Computed values

V_O–2F complex near the interface of m-HfO2(001) on a-SiO2, 2.5 Å inside the m-HfO2 layer, measured from interface 1 by HSE06 (remark: one site in one model; this method missed its lab check) -> ε(+1/0) − E_VBM (monoclinic HfO2) 1.05 eV